Calculated properties

Formula, Space group, System, Theory, Remark, Result
Hf3Pd3Al2, P6_3/mcm, -, DFT (r2SCAN), -, magnetic moment per atom 0.0 μ_B/atom
Ta2V3Ge, P63/mmc, -, DFT (r2SCAN), -, D_calc 10.90 g/cc; energy above the convex hull of competing phases 16 meV atom⁻¹; cohesive energy Ec 5.89 eV per atom; electronic DOS g(EF) 1.16 per eV per atom
Li4Ca2MgSi2N6, C2/m, -, hybrid DFT (HSE06), -, calculated Eg^dir 4.64 eV
moganite (SiO2), C2/c, vanadium on the silicon site, "r²SCAN, against HSE06's band edges", -, donor depth below Ec 4.43 eV; EA − EV 5.24 eV; energy separation between the deepest defect level and the nearest band edge 3.35 eV; defect emission peak energy 3.33 eV; classical carrier capture barrier ΔEb 2.52 eV
ScAlCO, P6_3mc, -, DFT (r2SCAN), -, formation energy -1.9 eV per atom
LiPtGa2, Fm-3m, -, DFT (r2SCAN), -, modulus of elasticity in shear 34 GPa; modulus of elasticity in tension 93 GPa
HgCd2Se2S, Imm2, -, hybrid DFT (HSE06), -, calculated VBM–CBM gap 1.1 eV
In2SnBr6, P-1, -, hybrid DFT (HSE06), -, calculated Eg^dir 2.81 eV
Ti3Ag2, I4/mmm, -, DFT (r2SCAN), -, atomic volume 17 Å³ per atom
In5Se, C2/m, -, r²SCAN+rVV10, -, modulus of elasticity in shear 14 GPa; modulus of elasticity in tension 37 GPa
Bi2Sb2Te3Se3, R3m, -, "the study of doping limits (r²SCAN+rVV10, against HSE06's band edges)", -, depth of the n-type pinning level below the bottom of the conduction band -0.04 eV
Sr5Ga6O14, P21/c, interstitial Ni, "r²SCAN, against HSE06's band edges", -, donor depth below Ec 1.48 eV; energy separation between the deepest defect level and the nearest band edge 2.06 eV
BiSbTe3, R3m, -, r²SCAN+rVV10, -, atomic volume 34 Å³ per atom
α-LaB3O6, -, -, an optimally tuned hybrid with spin-orbit coupling, -, calculated VBM–CBM gap 9.0 eV
LaCu2Al5, Immm, (103) surface, RPBE, -, RPBE adsorption energy of H -0.11 eV
TiTa5C6(131), C2/m, -, DFT (r2SCAN), -, surface energy per unit area 1.8 J/m^2
Ga4SnSb2Te, I-42m, -, a search for surface states (r²SCAN+rVV10), "may differ on a face or cut of like energy; a narrow gap among heavy atoms, without spin-orbit coupling", calculated band gap of the surface at the semilocal level 0.46 eV
La2SnTe(001), C2/c, -, DFT (r2SCAN), -, surface energy per unit area 0.6 J/m^2
Nb4VGe3, I4/mcm, "neutral missing niobium atom (Va(Nb)), Nb-rich limit", DFT (r2SCAN), -, energy of formation 2.4 eV
Fe5Ni2, C2/m, -, DFT (r2SCAN), -, atomic volume 12 Å³ per atom
Rb2GeSe3, C2/m, -, hybrid DFT (HSE06), -, calculated Eg^dir 2.56 eV; calculated band-gap energy (incl. SOC) 2.44 eV
cubic BaNbO3, -, -, DFT (PBEsol), -, D_calc 6.84 g/cc; energy above the convex hull of competing phases -22 meV atom⁻¹; electronic DOS g(EF) 0.24 per eV per atom
Mg16Sn15GeAs16P16, C2, -, HSEsol, -, atomic volume 26 Å³ per atom
Cu3Ga, P6_3/mmc, -, DFT (r2SCAN), -, calculated VBM–CBM gap 0.0 eV
NaSbI4(110), P2/c, -, r²SCAN+rVV10, -, surface energy per unit area 0.2 J/m^2
LiCo2Ni5, Fmm2, -, DFT (r2SCAN), -, modulus of elasticity in shear 81 GPa; modulus of elasticity in tension 211 GPa
TaNb6Al, Cmmm, -, DFT (r2SCAN), -, magnetic moment per atom 0.0 μ_B/atom
Ta2V3C4(31-2), C2/m, -, the study of adsorption in HSE06+D4 (starting from r²SCAN's structures), -, HSE06-D4 Ead of O -1.51 eV
Cs3Sr2Br7, I4/mmm, -, DFT (r2SCAN), -, bulk modulus 15 GPa
BaBe(AsO4)F, Cc, -, r²SCAN+rVV10, -, atomic volume 13 Å³ per atom
In3Mo15S19, P21/m, -, DFT (r2SCAN), -, D_calc 5.34 g/cc; energy above the convex hull of competing phases -3 meV atom⁻¹; cohesive energy Ec 4.76 eV per atom; electronic DOS g(EF) 0.34 per eV per atom
AgPt8Sn7S8, P1, -, DFT (r2SCAN), -, D_calc 9.84 g/cc; energy above the convex hull of competing phases 90 meV atom⁻¹; cohesive energy Ec 4.48 eV per atom; electronic DOS g(EF) 0.29 per eV per atom